Calculated properties

epsilon-Ti2N [P42/mnm]; DFT-LDA; density of states within about 0.2 eV of the Fermi energy 0.499 states/eV per atom
Ga2AsSb, (11-20) film, about 8 Å thick ({110} on the underlying cubic axes), with P for the outermost As; DFT-LDA; calculated smallest direct gap 0.888 eV
HfSSe$_{5}$SnZr, freestanding sheet; DFT (PBEsol); mixing energy relative to isostructural HfZrSnSe$_{6}$ and HfZrSnS$_{6}$ sheets -2.270 meV per atom
double perovskite MgO$_{6}$Sr$_{2}$W [No. 87], (100) face, 11.0 Å film; DFT (PBEsol) (remark: doubtful: it includes the strain energy of another functional's geometry); surface energy γ 1.39 J/m²